Calculated properties

formula	case	theory	remark	result
amorphous oxide of Ga and Zn in the atomic ratio 1:2	H on metal at an O vacancy holding one H (charge +1)	LAK on r2SCAN geometries	such values missed their lab check, which had only other elements; a learned potential made the glass; some sites include a lasting rearrangement of the glass	size of the quadrupole coupling C_Q of ²H (mean over 21 sites) 0.068 MHz; size of the quadrupole coupling C_Q of ²H (lowest of 21 sites) 0.038 MHz; size of the quadrupole coupling C_Q of ²H (highest of 21 sites) 0.092 MHz; scatter (1σ) of the size of the quadrupole coupling C_Q of ²H (over 21 sites) 0.013 MHz; size of the quadrupole coupling C_Q of ²H (mean over the 13 sites where it's bonded to 1 Ga and 1 Zn) 0.069 MHz; size of the quadrupole coupling C_Q of ²H (mean over the 5 sites where it's bonded to 2 Zn) 0.056 MHz
amorphous oxide of In and Zn in the atomic ratio 1:1	H on metal at an O vacancy holding one H (charge +1)	LAK on r2SCAN geometries	such values missed their lab check, which had only other elements; a learned potential made the glass; some sites aren't minima in HSE06; some sites include a lasting rearrangement of the glass	size of the quadrupole coupling C_Q of ²H (mean over the 6 sites where it's bonded to 1 In and 1 Zn) 0.049 MHz; size of the quadrupole coupling C_Q of ²H (mean over the 3 sites where it's bonded to 1 In and 2 Zn) 0.042 MHz
a-InGaZnO (In:Ga:Zn = 1:2:1)	hydroxyl's H at an O vacancy holding two H (charge +2)	LAK on r2SCAN geometries	such values missed their lab check, which had only other elements; a learned potential made the glass; some sites include a lasting rearrangement of the glass	size of the quadrupole coupling C_Q of ²H (mean over 8 sites) 0.228 MHz; size of the quadrupole coupling C_Q of ²H (lowest of 8 sites) 0.132 MHz; size of the quadrupole coupling C_Q of ²H (highest of 8 sites) 0.307 MHz; scatter (1σ) of the size of the quadrupole coupling C_Q of ²H (over 8 sites) 0.059 MHz
amorphous In-Ga-Zn oxide (In:Ga:Zn = 3:1:1)	hydroxyl's H at an O vacancy holding two H (charge +2)	DFT-r2SCAN	such values missed their lab check, which had only other elements; a learned potential made the glass; some sites include a lasting rearrangement of the glass	size of the quadrupole coupling C_Q of ²H (mean over 8 sites) 0.244 MHz; size of the quadrupole coupling C_Q of ²H (lowest of 8 sites) 0.204 MHz; size of the quadrupole coupling C_Q of ²H (highest of 8 sites) 0.286 MHz; scatter (1σ) of the size of the quadrupole coupling C_Q of ²H (over 8 sites) 0.032 MHz
amorphous oxide of In and Zn in the atomic ratio 1:2	H on metal at an O vacancy holding one H (charge +1)	DFT-r2SCAN	such values missed their lab check, which had only other elements; a learned potential made the glass; some sites include a lasting rearrangement of the glass	size of the quadrupole coupling C_Q of ²H (mean over the 6 sites where it's bonded to 2 Zn) 0.054 MHz; size of the quadrupole coupling C_Q of ²H (mean over the 3 sites where it's bonded to 3 Zn) 0.042 MHz
amorphous oxide of Ga and Zn in the atomic ratio 1:1	hydroxyl's H at interstitial H (charge -1; with two electrons trapped on metals)	LAK on r2SCAN geometries	such values missed their lab check, which had only other elements; a learned potential made the glass; some sites may ionize in a larger cell; most sites include a lasting rearrangement of the glass	size of the quadrupole coupling C_Q of ²H (mean over 33 sites) 0.232 MHz; size of the quadrupole coupling C_Q of ²H (lowest of 33 sites) 0.103 MHz; size of the quadrupole coupling C_Q of ²H (highest of 33 sites) 0.315 MHz; scatter (1σ) of the size of the quadrupole coupling C_Q of ²H (over 33 sites) 0.052 MHz; size of the quadrupole coupling C_Q of ²H (mean over the 12 sites where its O is bonded to 1 Ga and 1 Zn) 0.239 MHz; size of the quadrupole coupling C_Q of ²H (mean over the 8 sites where its O is bonded to 1 Ga and 2 Zn) 0.211 MHz
a-InGaZnO (In:Ga:Zn = 10:1:1)	H on metal at an O vacancy holding one H (charge +1)	DFT-r2SCAN	such values missed their lab check, which had only other elements; a learned potential made the glass; some sites aren't minima in HSE06	size of the quadrupole coupling C_Q of ²H (mean over 21 sites) 0.052 MHz; size of the quadrupole coupling C_Q of ²H (lowest of 21 sites) 0.024 MHz; size of the quadrupole coupling C_Q of ²H (highest of 21 sites) 0.067 MHz; scatter (1σ) of the size of the quadrupole coupling C_Q of ²H (over 21 sites) 0.013 MHz; size of the quadrupole coupling C_Q of ²H (mean over the 13 sites where it's bonded to 2 In) 0.050 MHz; size of the quadrupole coupling C_Q of ²H (mean over the 4 sites where it's bonded to 1 In and 1 Ga) 0.062 MHz
a-InGaZnO (In:Ga:Zn = 1:3:6)	hydroxyl's H at an O vacancy holding two H (charge +2)	HSE06 on r2SCAN geometries	such values missed their lab check, which had only other elements; a learned potential made the glass; some sites aren't minima in HSE06; some sites include a lasting rearrangement of the glass	size of the quadrupole coupling C_Q of ²H (mean over 8 sites) 0.238 MHz; size of the quadrupole coupling C_Q of ²H (lowest of 8 sites) 0.183 MHz; size of the quadrupole coupling C_Q of ²H (highest of 8 sites) 0.286 MHz; scatter (1σ) of the size of the quadrupole coupling C_Q of ²H (over 8 sites) 0.032 MHz
a-InGaZnO (In:Ga:Zn = 2:3:1)	H on metal at an O vacancy holding one H (charge -1; with two electrons trapped on metals)	DFT-r2SCAN	such values missed their lab check, which had only other elements; a learned potential made the glass; some sites may ionize in a larger cell; some sites aren't minima in HSE06; some sites include a lasting rearrangement of the glass; most sites are probably less stable than at charge +1	size of the quadrupole coupling C_Q of ²H (mean over the 11 sites where it's bonded to 1 In and 1 Ga) 0.067 MHz; size of the quadrupole coupling C_Q of ²H (mean over the 3 sites where it's bonded to 1 In and 1 Zn) 0.043 MHz
a-InGaZnO (In:Ga:Zn = 1:1:4)	H on metal at an O vacancy holding two H (charge 0)	HSE06 on r2SCAN geometries	such values missed their lab check, which had only other elements; a learned potential made the glass; some sites include a lasting rearrangement of the glass	size of the quadrupole coupling C_Q of ²H (mean over 12 sites) 0.062 MHz; size of the quadrupole coupling C_Q of ²H (lowest of 12 sites) 0.046 MHz; size of the quadrupole coupling C_Q of ²H (highest of 12 sites) 0.092 MHz; scatter (1σ) of the size of the quadrupole coupling C_Q of ²H (over 12 sites) 0.013 MHz
amorphous oxide of Ga and Zn in the atomic ratio 1:5	H on metal at an O vacancy holding two H (charge 0)	LAK on r2SCAN geometries	such values missed their lab check, which had only other elements; a learned potential made the glass; most sites include a lasting rearrangement of the glass	size of the quadrupole coupling C_Q of ²H (mean over 16 sites) 0.063 MHz; size of the quadrupole coupling C_Q of ²H (lowest of 16 sites) 0.040 MHz; size of the quadrupole coupling C_Q of ²H (highest of 16 sites) 0.094 MHz; scatter (1σ) of the size of the quadrupole coupling C_Q of ²H (over 16 sites) 0.016 MHz; size of the quadrupole coupling C_Q of ²H (mean over the 6 sites where it's bonded to 1 Ga and 1 Zn) 0.070 MHz; size of the quadrupole coupling C_Q of ²H (mean over the 6 sites where it's bonded to 2 Zn) 0.065 MHz
amorphous In-Ga oxide (In:Ga = 1:2)	hydroxyl's H at interstitial H (charge -1; with two electrons trapped on metals)	HSE06 on r2SCAN geometries	such values missed their lab check, which had only other elements; a learned potential made the glass; some sites may ionize in a larger cell; some sites aren't minima in HSE06; most sites include a lasting rearrangement of the glass; most sites are probably less stable than at charge +1	size of the quadrupole coupling C_Q of ²H (mean over 33 sites) 0.235 MHz; size of the quadrupole coupling C_Q of ²H (lowest of 33 sites) 0.058 MHz; size of the quadrupole coupling C_Q of ²H (highest of 33 sites) 0.295 MHz; scatter (1σ) of the size of the quadrupole coupling C_Q of ²H (over 33 sites) 0.048 MHz; size of the quadrupole coupling C_Q of ²H (mean over the 6 sites where its O is bonded to 2 Ga) 0.208 MHz; size of the quadrupole coupling C_Q of ²H (mean over the 4 sites where its O is bonded to 2 In) 0.250 MHz
glassy In2O3	H on metal at an O vacancy holding one H (charge -1; with two electrons trapped on metals)	DFT-r2SCAN	such values missed their lab check, which had only other elements; a learned potential made the glass; most sites may ionize in a larger cell; some sites aren't minima in HSE06; some sites include a lasting rearrangement of the glass; most sites are probably less stable than at charge +1	size of the quadrupole coupling C_Q of ²H (mean over 9 sites) 0.046 MHz; size of the quadrupole coupling C_Q of ²H (lowest of 9 sites) 0.035 MHz; size of the quadrupole coupling C_Q of ²H (highest of 9 sites) 0.063 MHz; scatter (1σ) of the size of the quadrupole coupling C_Q of ²H (over 9 sites) 0.010 MHz; size of the quadrupole coupling C_Q of ²H (mean over the 4 sites where it's bonded to 1 In) 0.050 MHz; size of the quadrupole coupling C_Q of ²H (mean over the 4 sites where it's bonded to 2 In) 0.044 MHz
a-InGaZnO (In:Ga:Zn = 1:4:1)	H on metal at interstitial H (charge -1)	DFT-r2SCAN	such values missed their lab check, which had only other elements; a learned potential made the glass; some sites include a lasting rearrangement of the glass; most sites probably have a lower form	size of the quadrupole coupling C_Q of ²H (mean over 32 sites) 0.067 MHz; size of the quadrupole coupling C_Q of ²H (lowest of 32 sites) 0.030 MHz; size of the quadrupole coupling C_Q of ²H (highest of 32 sites) 0.116 MHz; scatter (1σ) of the size of the quadrupole coupling C_Q of ²H (over 32 sites) 0.021 MHz; size of the quadrupole coupling C_Q of ²H (mean over the 6 sites where it's bonded to 1 Ga) 0.075 MHz; size of the quadrupole coupling C_Q of ²H (mean over the 7 sites where it's bonded to 2 Ga) 0.089 MHz
amorphous InGaZnO4 with a low mass density of 5.53 g cm⁻³	H on metal at an O vacancy holding one H (charge -1; with two electrons trapped on metals)	HSE06 on r2SCAN geometries	such values missed their lab check, which had only other elements; a learned potential made the glass; some sites may ionize in a larger cell; some sites aren't minima in HSE06; some sites include a lasting rearrangement of the glass; most sites are probably less stable than at charge +1	size of the quadrupole coupling C_Q of ²H (mean over the 4 sites where it's bonded to 1 In and 1 Zn) 0.057 MHz; size of the quadrupole coupling C_Q of ²H (mean over the 3 sites where it's bonded to 2 Zn) 0.059 MHz